First-principles data

* Si-I, nearest-neighbor Pt$_{Si}$–C$_{i}$ pair, net spin 1 μB at charge +1 and 0 μB at charge 0, in a metastable form at charge +1: DD-r²SCAN (remark: the same atoms are lower as another defect; the spin is unsure; from an extrapolated curve; such barriers missed their lab check, and real ones can be far lower) classical hole capture barrier at charge 0 from the configuration coordinate diagram 0.01 eV